Simulation summary

PBEsol predicts that tetragonal zirconium oxysulfide (ZrOS) (space group I-4m2, #119) has a minimum optical phonon frequency ω_min at the Γ point (imaginary modes negative) of -347.2 cm^-1.
PBEsol predicts that orthorhombic GaAlAsSb (space group Pmm2, #25) has a minimum optical phonon frequency ω_min at the Γ point (imaginary modes negative) of 62.77 cm^-1.
SevenNet-0 (machine-learned potential) predicts that CuZnO2 (space group P-4m2) has a minimum optical phonon frequency ω_min at the Γ point (imaginary modes negative) of 96.09 cm^-1.
r2SCAN gives trigonal BaCd2Sb2 (space group P-3m1, #164) (keeping the BaCd2As2 lattice) a minimum optical phonon frequency ω_min at the Γ point (imaginary modes negative) of 50.30 cm^-1.
PET-OMAD-S+D3(BJ) (machine-learned potential) gives monoclinic ordered InSe0.25S0.75 (space group Pm, #6) a minimum optical phonon frequency ω_min at the Γ point (imaginary modes negative) of 33.88 cm^-1.
MACE-MPA-0 (machine-learned potential) predicts that tetragonal Rb2Ca2AsSb (space group P4mm, #99) (+0.5% (001) biaxial strain) has a minimum optical phonon frequency ω_min at the Γ point (imaginary modes negative) of 48.52 cm^-1.
PBEsol predicts that L12 PaIr3 (-1.2% (001) biaxial strain) has a minimum optical phonon frequency ω_min at the Γ point (imaginary modes negative) of 130.3 cm^-1.
SevenNet-0 (machine-learned potential) gives tetragonal Sn2PbSi5 (space group P-42m, #111) a minimum optical phonon frequency ω_min at the Γ point (imaginary modes negative) of 55.47 cm^-1.